DFT results

compound & space group & system & method & remark & result \\
\hline
FeNi2 (110) surface & I4/mmm, #139 & 8.7 Å film & LDA & doubtful: it includes the strain energy of another functional's geometry & surface energy 2.92 J/m² \\
Cl6Cu2Te & R-3, #148 & 2D sheet, 1 layer & HSE06+D3 & - & ionization energy 6.85 eV \\
C2GaMn4Zn (11-20) surface & P-6m2, #187 & 7.1 Å film & r2SCAN & - & magnetic moment 1.37 μB per atom \\
MoTi5Zn4 & P4/mmm, #123 & - & HISS & - & density of states within about 0.2 eV of the Fermi level 0.473 states/eV per atom \\
3C-Ag & - & Pt on a lattice site, 12.5% Pt & optB88-vdW & - & density of states within about 0.4 eV of the Fermi level 0.260 states/eV per atom \\
Ba2BiLi2Sb & P-6m2, #187 & - & DD-RSH-CAM & - & calculated widest gap near the Fermi level 1.212 eV; calculated gap between filled and empty levels 1.212 eV \\
Ag3PS3 & R3c, #161 & - & MACE-MPA-0 (machine-learned potential) & doubtful: it relaxed to a cell whose proportions differ from the given one's by over 8% & formation energy -0.10 eV per atom \\
GeMgRh4Zn2 & P4/mmm, #123 & neutral Zn-on-Rh antisite, 32-atom cell & GAM & - & density of states within about 0.4 eV of the Fermi level 0.248 states/eV per atom \\